formula & symmetry & method & bulk modulus [GPa] \\
\hline
Au1 Lu3 O1 & Pm-3m, #221 & r2SCAN meta-GGA & 111 \\
Al1 Ga1 Hf1 & Imma, #74 & r2SCAN meta-GGA & 128 \\
Bi1 Mg7 & P-6m2, #187 & r2SCAN+rVV10 & 42 \\
Cu2 O4 S1 & Fddd, #70 & r2SCAN+rVV10 & 72 \\
Ga3 Lu3 Ni1 Pd2 & P-62m, #189 & r2SCAN meta-GGA & 112 \\
Cl1 N7 O25 Zn4 & P3, #143 & r2SCAN+rVV10 & 16 \\
Be3 Ca1 Ge3 Sr2 & P-6m2, #187 & r2SCAN meta-GGA & 59 \\
As2 In1 K2 Na1 & Ibam, #72 & r2SCAN+rVV10 & 25 \\